Simulation summary

formula & space group & system & theory & result \\
\hline
CaNi2Ge2 (calcium nickel germanide) & I4/mmm & - & GGA-PBE & density of states within about 0.2 eV of the Fermi energy 0.635 states/eV per atom \\
intermetallic Co3Pt2 & C2/m & - & LDA & density of states within about 0.2 eV of the Fermi energy 1.038 states/eV per atom; spin polarization near the Fermi level -54.46 %; largest local spin magnetic moment μ_spin 1.714 μ_B \\
CHf2Sn MAX phase & - & - & GGA-PBEsol & density of states within about 0.2 eV of the Fermi energy 0.375 states/eV per atom \\
F2NbTe & P4/mmm & (001) plane strained biaxially by +3.6%, remaining dimensions unchanged & LDA & density of states within about 0.2 eV of the Fermi energy 0.594 states/eV per atom; Fermi-surface average of vF 4.466 10⁵ m/s; strain-induced change in total energy 39.06 meV/atom; mean in-plane stress σ∥ (positive = tensile) 7.664 GPa \\
Heusler Ag2InLa & - & - & LDA & density of states within about 0.2 eV of the Fermi energy 0.422 states/eV per atom; Fermi-surface average of vF 6.146 10⁵ m/s \\
intermetallic TiNbCu2 & P4mm & - & optB88-vdW & density of states within about 0.2 eV of the Fermi energy 0.586 states/eV per atom; Fermi-surface average of vF 3.409 10⁵ m/s \\
intermetallic Nb2VW3 & Cmmm & - & rev-vdW-DF2 & density of states within about 0.2 eV of the Fermi energy 0.675 states/eV per atom \\
intermetallic LiCrRu2 & Fm-3m & biaxial ε∥ = +0.5%, (001) plane & GGA-PBE & density of states within about 0.2 eV of the Fermi energy 0.825 states/eV per atom; Fermi-surface average of vF 3.432 10⁵ m/s; strain-induced change in total energy 0.488 meV/atom; mean in-plane stress σ∥ (positive = tensile) 1.425 GPa \\
intermetallic WMoIrCu & Pmm2 & - & RPBE & density of states within about 0.2 eV of the Fermi energy 0.659 states/eV per atom; Fermi-surface average of vF 4.141 10⁵ m/s \\
W & P6_3/mmc & - & RPBE & density of states within about 0.2 eV of the Fermi energy 1.003 states/eV per atom \\
Ge-IV & - & biaxial ε∥ = +1.5%, (110) plane & r²SCAN & density of states within about 0.2 eV of the Fermi energy 0.132 states/eV per atom; strain-induced change in total energy 3.780 meV/atom; mean in-plane stress σ∥ (positive = tensile) 2.124 GPa \\
GaGe2SbTe5 & P3m1 & biaxial ε∥ = -1.6%, (0001) plane & MS2 & density of states within about 0.2 eV of the Fermi energy 0.326 states/eV per atom \\